Calculated properties

r2SCAN+rVV10 run on pristine TiN(100), surface Ti atom (bonded to 5 N, and to F of the adsorbate; 0.1 Å below the adsorbate-free surface's top heavy atom; one of 4 alike) beside intact adsorbed SiF4, coverage 0.86 per nm² finished: minimum bond distance r_min(Ti–N) = 2.01 angstrom, distance from Ti to its farthest bonded N neighbor = 2.25 angstrom, d(Ti–F_ads) = 2.31 angstrom